{"formula": "diffusion of the pair of substitutional As and a vacancy on Si sites along the (011) twin boundary in MnP-type NiSi", "xc": "RPBE", "remark": "not checked against measurements", "energy of the defect at the boundary minus that of the same defect in bulk NiSi [eV]": -0.23}